DFT results

| crystal | space group | case | method | remark | result |
|---|---|---|---|---|---|
| In2AlGaO6 | R3 | +1% equibiaxial strain in (0001) | PBEsol | - | cell length a 5.261 Å; c-axis lattice parameter 13.48 Å; mass per unit volume 6.510 g/cm^3; average distance from each atom to its closest neighbor 1.968 Å; shortest Ga–neighbor distance in the first coordination shell 1.956 Å; distance from gallium to the furthest atom in its first coordination sphere 2.105 Å |
| Al4SbPAs2 | Pm | -3% equibiaxial strain in (001) | GFN1-xTB (tight binding) | - | strain energy per atom 16.63 meV per atom; mean in-plane stress σ_∥ (positive = tensile) -4.162 GPa |
| YIn3N4 | R-3m | - | r2SCAN | without LO-TO splitting | highest Γ-point phonon frequency 587 cm^-1 |
| antifluorite disodium selenide | - | +2% biaxial strain in (110), no Poisson relaxation | LDA | - | strain energy per atom 4.041 meV per atom; mean in-plane stress σ_∥ (positive = tensile) 1.204 GPa |
| NbW2MoS8 | Pmm2 | +2% biaxial strain in the (010) plane | LDA | - | electronic DOS in a window of about ±0.4 eV centered on the Fermi energy 0.230 states/eV per atom; strain energy per atom 12.16 meV per atom; mean in-plane stress σ_∥ (positive = tensile) 5.489 GPa |
| GeSiO4 | C2221 | - | PBE | - | static dielectric constant κ 4.8 |
| high quartz (silicon dioxide) | - | +2.4% biaxial strain in (0001), no Poisson relaxation | PBEsol | - | average distance from each atom to its closest neighbor 1.634 Å; shortest O–neighbor distance in the first coordination shell 1.634 Å; distance from oxygen to the furthest atom in its first coordination sphere 1.634 Å |
| Hg2SSe | R3m | - | PBE | - | mass per unit volume 7.360 g/cm^3; average distance from each atom to its closest neighbor 2.626 Å; cell length a 4.337 Å; average Hg-site bond length (4 nearest neighbors) 2.658 Å |